First-principles data

Fe12PtPd3 (space group #229), neutral Pt antisite on the Pd site (Pt_Pd), supercell size: 32 atoms, reference: pure elements | optB86b-vdW (remark: doubtful: it includes the strain energy of another functional's geometry) | formation enthalpy -0.56 eV
InBiO4 (space group #13), neutral In antisite on the Bi site (In_Bi), supercell size: 24 atoms, reference: pure elements | PBEsol+D3 (remark: doubtful: it includes the strain energy of another functional's geometry) | formation enthalpy 1.12 eV
PdAg15 (space group #187), neutral Ag self-interstitial (Ag_i), 32-atom supercell, Ag-rich conditions | r2SCAN (remark: doubtful) | formation enthalpy 3.46 eV
TaMo3 (space group #123), neutral vacancy on the Mo sublattice (V_Mo) (next to 4 Mo and 4 Ta), 32-atom supercell, Ta-rich conditions | HSE06 (remark: doubtful: it includes the strain energy of another functional's geometry) | formation enthalpy 4.01 eV
MgLaSn (space group #194), neutral Sn antisite on the Mg site (Sn_Mg), supercell size: 36 atoms, reference: pure elements | PBEsol | formation enthalpy -0.14 eV
Zr4Ru5Ga (space group #123), neutral Zr antisite on the Ru site (Zr_Ru) (site 1 of 3), supercell size: 40 atoms, reference: pure elements | PBEsol | formation enthalpy 2.62 eV
calcite-type TiBO3 (space group #167), neutral interstitial N atom (N_i), supercell size: 40 atoms, reference: pure elements | r2SCAN (remark: doubtful: the reference from which the result counts may be unsound) | formation enthalpy 1.38 eV
AuInSn (space group #186), neutral vacancy on the In sublattice (V_In), supercell size: 24 atoms, reference: pure elements | PBEsol | formation enthalpy 0.58 eV
LiScTl2F6 (space group #225), neutral vacancy on the Sc sublattice (V_Sc), supercell size: 40 atoms, reference: pure elements | MACE-MPA-0 (machine-learned potential) | formation enthalpy 11.59 eV
HfMnInS3 (space group #63), neutral vacancy on the Mn sublattice (V_Mn), supercell size: 36 atoms, reference: pure elements | PBEsol (remark: not the ground state) | formation enthalpy 0.12 eV
SrLaPt2P2 (space group P63/mmc), neutral O interstitial, 36-atom cell, from the pure elements | HSE06 (remark: doubtful: it includes the strain energy of another functional's geometry) | formation enthalpy -2.64 eV
Zr4Au3In (space group #123), neutral Zr antisite on the In site (Zr_In), supercell size: 32 atoms, reference: pure elements | r²SCAN+SOC | formation enthalpy 1.01 eV
Ti2Nb2CN3 (space group #123), neutral Nb antisite on the Ti site (Nb_Ti) (next to 6 N), supercell size: 32 atoms, reference: pure elements | PBEsol | formation enthalpy 1.44 eV
ordered CdS0.25Se0.75 (space group #38), neutral S self-interstitial (S_i), supercell size: 32 atoms, reference: pure elements | r2SCAN | formation enthalpy 1.24 eV
Ti6Ga2O (space group #225), neutral O self-interstitial (O_i), supercell size: 36 atoms, reference: pure elements | r2SCAN | formation enthalpy -3.10 eV
YRh2PdGa4 (space group #166), neutral Ga antisite on the Pd site (Ga_Pd), supercell size: 32 atoms, reference: pure elements | rev-vdW-DF2 (remark: doubtful: it includes the strain energy of another functional's geometry) | formation enthalpy 2.07 eV